First-principles data

gaseous Nb(NtBu)(OH), name: (tert-butylimido)(hydroxo)niobium by B2GP-PLYP-D3(BJ)//ωB97X-D3(BJ) (remark: the singlet is spin-contaminated, so the true gap may differ much; a ground state's spin is unsure) => singlet energy relative to the triplet (without ZPE) 0.10 eV
an isolated pair of neutral Sc and Rb atoms, lowest electronic state found, relative to the separate atoms by scalar-relativistic ωB97M-V (remark: not checked against measurements) => interaction potential at an internuclear distance of 0.6 Å 792.7 eV, interaction potential at an internuclear distance of 0.7 Å 496.5 eV, interaction potential at an internuclear distance of 0.8 Å 320.1 eV, interaction potential at an internuclear distance of 0.9 Å 208.7 eV, interaction potential at an internuclear distance of 1 Å 137.9 eV, interaction potential at an internuclear distance of 1.1 Å 94.28 eV
InClI + Cl⁻ channel of DEA to gaseous InCl2I by PBE0-D3(BJ)//ωB97X-D3(BJ) (remark: not checked against measurements) => reaction threshold energy from thermochemistry at 0 K 0.04 eV
adsorbate-free Co(0001), C atom (bonded to H and 2 C, and to 2 Co of the surface) of intact adsorbed acetylacetone (enol), adsorption density 1.19 nm⁻² by r2SCAN ΔSCF on r2SCAN+rVV10 geometries (remark: not checked against measurements) => core-level C 1s binding-energy shift (relative to C bonded to H and 2 C in gaseous Hacac, after adding the adsorbate-free surface's work function) -0.61 eV, initial-state part of the C 1s shift (relative to C bonded to H and 2 C in gaseous Hacac, after adding the adsorbate-free surface's work function) 2.40 eV, final-state (screening) part of the C 1s shift (relative to C bonded to H and 2 C in gaseous Hacac, after adding the adsorbate-free surface's work function) -3.01 eV
the reaction CH3C(O)CC(CH3)O* → CH3CCC(CH3)O* + O* on Al/Ni-terminated NiAl(110) by optB88-vdW//rev-vdW-DF2 (remark: not checked against measurements) => ΔE_r (each adsorbed species calculated separately) -0.27 eV
CaTiO3 in the perovskite structure with 4 Y and 4 Al substituting for Ca and Ti, respectively, per 8 f.u., single SQS, zero stress, space group P1 by PBEsol (remark: not checked against measurements) => theoretical VBM–CBM gap 2.79 eV
amorphous Al2O3 on amorphous In3GaZn2O8, Ga atom (bonded to 3 O at 1.83 to 1.86 Å and 1 In at 2.71 Å; 1.8 Å from the defect's centre; 1.1 Å into the amorphous In3GaZn2O8 from the interface) at an O vacancy (charge 0; 0.1 Å into the amorphous In3GaZn2O8 from the interface) in a stack by PBEsol ΔSCF on HSE06 geometries (remark: atoms' shifts narrowly missed their lab check; one small model of the interface; not converged with the cell's size) => Ga 2p core-level shift (CLS) referenced to the same atom in the defect-free cell -0.05 eV, initial-state contribution to the Ga 2p core-level shift relative to the same atom without the defect 0.57 eV, screening part of the defect-induced Ga 2p core-level shift (same atom, with vs. without the defect) -0.62 eV
Ru(0001) with 8.9 F/nm² on the terrace, etch step *RuO + *F → RuOF(g) (the Ru is an adatom, and takes F from the terrace), 1.01 nm^2 surface supercell by RPBE//r2SCAN+rVV10 (remark: not checked against measurements; a structure isn't fully relaxed; its electronic state is in doubt; the open-shell product is less sure) => product desorption energy 3.20 eV
an isolated pair of neutral Br and Mo atoms, lowest electronic state found, spin-unrestricted by scalar-relativistic r2SCAN => net number of unpaired electrons at 0.8 Å 3, net number of unpaired electrons at 0.9 Å 3, net number of unpaired electrons at 1 Å 3, net number of unpaired electrons at 1.1 Å 1, net number of unpaired electrons at 1.2 Å 1, net number of unpaired electrons at 1.3 Å 1
bare Cu(111) substrate, ordered monolayer of the thiol C11H25NS (R-SH → RS* + ½ H2, R = 11-aminoundecyl) by optB88-vdW on rev-vdW-DF2 geometries (remark: this kind of calculation missed its lab check; without the metal adatoms that real thiolates bind) => energetically most favorable coverage on a per-molecule basis (out of 3.64, 4.55 and 5.21) 4.55 molecules/nm²
beta-trisilicon tetranitride in #176, As dopant on a N site (As_N), N sublattice position coordinated by 3 Si atoms, mean separation 1.74 Å, total spin magnetization 1 μB (charge state -1), 0 μB (charge state -2), metastable state of the -2 defect by DD-r2SCAN (remark: one charge is never the lowest (negative U); such values missed their lab check) => emission FWHM at 0 K for hole capture in charge state -2 0.77 eV
densified glassy SiO2, one CO2 molecule, guest in the most stable position of one cell, its centre 2.66 Å from the nearest atom of the empty glass, nearest guest–host pair C–O at 2.73 Å by r2SCAN on r2SCAN+rVV10 geometries (remark: not checked against measurements; the glass is a bond-switching model) => incorporation energy E_inc (free-gas reference, negative means bound) 0.07 eV
Si-Si bond cleavage in Si(OH)3-SiH3 (a cluster model of silicon) by F⁻ in aqueous solution, no further explicit waters, etchant at 1 mol/L, associative path by ωB97M-V/SMD//B3LYP-D4 (remark: this method missed its lab check; with so few waters the separated reactants lie too high, so the etchant seems too reactive) => ΔG‡ component at 25 °C from the electronic energy in vacuum -23.5 kJ/mol, implicit solvation term in ΔG‡ (25 °C) 27.8 kJ/mol, ΔZPE term of the free-energy barrier ΔG‡ at 25 °C 8.3 kJ/mol, thermal enthalpy part of the Gibbs energy barrier at 25 °C -2.7 kJ/mol, entropic contribution (−TΔS‡) to the Gibbs free energy of activation at 25 °C 7.6 kJ/mol
gas-phase fragmentation of the CrO2Cl2⁻ anion to CrOCl2⁻ and atomic oxygen by ωB97M-V//ωB97X-D3(BJ) (remark: not checked against measurements; unsure, as CCSD(T) disagrees; the double hybrid and the other functionals disagree) => dissociation energy at 0 K 4.51 eV
amorphous HfO2 film with TaN(001) top and bottom electrodes and 4.8 × 10¹⁴ cm⁻² of extra oxygen, Ta atom (bonded to 6 N at 2.20 to 2.28 Å; 4.4 Å into the electrode from the electrode's outer plane) in a stack by PBEsol ΔSCF on r2SCAN geometries (remark: atoms' shifts narrowly missed their lab check; one small model of the interface; the stack has a lower, rebuilt form) => shift in Ta 4f core-electron binding energy (CEBE) on going from TaF5 gas (vacuum-level zero) to the solid (Fermi-level zero) -11.40 eV, E_B(Ta 4f) − mean E_B(Ta 4f, electrode interior) -0.01 eV, Ta 4f BE shift due to initial-state effects, relative to the average BE inside the electrode -0.01 eV, screening part of the Ta 4f XPS chemical shift, measured from the mean peak position inside the electrode 0.00 eV
Ge (germanium), pair made of a substitutional C atom and an interstitial F atom (C_Ge–F_i), ground-state structure at each charge state q by r2SCAN => relaxation volume in charge state +1 with the Fermi level at the valence band maximum -9.2 Å^3, relaxation volume in charge state +1 with the Fermi level at the conduction band minimum -1.7 Å^3, lowest (most negative or least positive) strain derivative of the formation energy among defect orientations, (001) biaxial tension, charge state +1, Fermi level at the valence band maximum 31 meV/%, maximum dE_f/dε over defect orientations for biaxial tensile strain in the (001) plane, q = +1, E_F at the VBM 65 meV/%, rate of change of the formation energy with uniaxial-stress tensile strain along [110], q = +1, Fermi energy at the valence band edge, lowest value over orientations -25 meV/%, max ∂E_form/∂ε for [110] uniaxial stress, tension positive, maximum taken over orientations, charge state q = +1, ε_F = VBM 65 meV/%
one molecule of Cl2 on a freestanding graphene monolayer missing two fused six-membered rings (10 atoms), with one hydrogen atom on each of the 8 pore-edge atoms by r2SCAN+rVV10 (remark: r2SCAN+rVV10 missed its lab check on the few such cases measured; the molecule can also react with the sheet) => adsorption energy E_ads in the physisorbed state (negative when bound) -0.350 eV
GaN (0001) face covered with adsorbed hydrogen, neutral Be atom on Ga's site, three-quarters of the surface atoms H-terminated, A = 1.05 nm² per cell by RPBE//r2SCAN+rVV10 (remark: r2SCAN+rVV10 missed its lab check; the polar slab has an unscreened field) => segregation energy from the fifth atomic layer to the top atomic layer (a covered site) (negative if favourable) 0.30 eV, segregation energy from the fifth atomic layer to the top atomic layer (a threefold site) (negative if favourable) -0.59 eV, seg. energy (5th → 3rd atomic plane, negative if the 3rd is preferred) -0.05 eV
single interstitial La atom in a-ZrO2, total charge +3, sample mean over the set of cells by r2SCAN (remark: a learned potential made the glass; a saddle is unconfirmed) => La Bader charge, transition-state configuration of migration 2.11 e, total spin moment at the transition state (TS) of the hop 0 μ_B, NN distance of La (migration transition state, TS) 2.21 Å, deformation energy of the glass at the diffusion transition state 8.88 eV
amorphous InGaZnO4, O atom (neighbours Ga at 1.89 Å (which has 4 O), Zn at 1.95 Å (4 O), In at 2.30 Å (6 O), In at 2.50 Å (5 O); 3.98 Å from the defect) at an O vacancy (charge +2; the missing O was bonded to 3 In and 1 Zn; nearest metals In at 2.1 Å, Zn at 2.2 Å, In at 2.4 Å, In at 2.9 Å and Ga at 3.0 Å), 1 eV broadening, energy scale calibrated to ZnO's measured peak by r2SCAN with a full core hole (remark: such values missed their lab check; a learned potential made the glass) => O K-edge onset energy (σ = 0.25 Mb) 531.41 eV, O K-edge absorption centroid position in the 528–548 eV window 538.51 eV, X-ray absorption peak energy E_p (O K edge, 1st of 3 peaks) 532.7 eV, O K-edge absorption peak energy (2nd of 3 peaks) 538.2 eV, O K-edge XAS peak energy E_peak (3rd of 3) 540.4 eV
monoclinic zirconium(IV) oxide, Cr dopant on a Zr site (Cr_Zr), spin magnetic moments of 2 and 3 μB in charge states 0 and -1, respectively by DD-r2SCAN (remark: the host also self-traps holes; such barriers missed their lab check, and real ones can be far lower) => classical barrier for hole capture at charge state -1 (configuration-coordinate diagram) 0.12 eV, hole capture barrier from Marcus theory (initial charge state -1) 0.04 eV
gas-phase reaction Ru(CO)3 → Ru(CO)2 + CO by PBE0-D3(BJ) => Ru-L bond length in the reactant (L = leaving ligand, bound through C) 1.918 Å, Σ(Wiberg-Mayer bond orders) to the leaving ligand 0.94, relaxed force constant of the bond that breaks 229 N/m, q_Bader(leaving ligand) in the reactant -0.20 e, electronic dissociation energy to frozen fragments 203 kJ/mol
Ru2Al3 in I4/mmm, interstitial O, most stable site, O taken from H2O with release of H2 by RPBE on rescaled r2SCAN geometries (remark: not checked against measurements) => dissolution energy neglecting zero-point vibrations 1.60 eV, solution energy E_sol with r²SCAN ZPE 1.40 eV
La2Ni3 in #64, geometry optimized at the r²SCAN level, axis convention a < c < b by LAK + Boltzmann transport with a constant relaxation time (remark: the same calculation in r2SCAN missed its lab check on Hall coefficients for a constant mean free path; the mean Hall coefficient's sign depends on the scattering that is assumed) => ordinary low-field Hall coefficient R_H for B ∥ a at 295 K (negative for electrons) 1.11 ×10⁻¹⁰ m³/C, initial slope dρ_H/dB of the ordinary Hall resistivity for B ∥ b at 295 K (negative if electron-like) 3.76 ×10⁻¹⁰ m³/C, weak-field ordinary Hall constant at 295 K for a c-axis field (positive if hole-like) -1.88 ×10⁻¹⁰ m³/C, ordinary Hall effect (OHE) coefficient averaged over orientations at 295 K (weak field, negative for electrons) 1.00 ×10⁻¹⁰ m³/C